First-principles data

Rh7Mn5Te2 (R-3m)
functional: r²SCAN
anisotropy field in r2SCAN: 0.5 T
magnetic hardness κ in r2SCAN: 0.43
bound on the energy product in r2SCAN: 378 kJ/m³
magnetisation μ0M in r2SCAN: 1.43 T

Ni17Y2 (R-3m)
functional: r²SCAN
anisotropy field in r2SCAN: 2.3 T
magnetic hardness κ in r2SCAN: 1.58
bound on the energy product in r2SCAN: 40 kJ/m³
magnetisation μ0M in r2SCAN: 0.45 T

ScMnBi2 (Pnnm)
functional: r²SCAN
anisotropy field in r2SCAN: 2.9 T
magnetic hardness κ in r2SCAN: 1.81
bound on the energy product in r2SCAN: 40 kJ/m³
magnetisation μ0M in r2SCAN: 0.45 T

HfMnSb2 (P-3m1)
functional: r²SCAN
anisotropy field in r2SCAN: -16.2 T
magnetic hardness κ in r2SCAN: 0.00
bound on the energy product in r2SCAN: 0 kJ/m³
magnetisation μ0M in r2SCAN: 0.53 T

PdMnAs (Pnma)
functional: r²SCAN
anisotropy field in r2SCAN: 0.7 T
magnetic hardness κ in r2SCAN: 0.59
bound on the energy product in r2SCAN: 189 kJ/m³
magnetisation μ0M in r2SCAN: 0.97 T

Rh2MnSb (I4/mmm)
functional: r²SCAN
anisotropy field in r2SCAN: -1.2 T
magnetic hardness κ in r2SCAN: 0.00
bound on the energy product in r2SCAN: 0 kJ/m³
magnetisation μ0M in r2SCAN: 0.85 T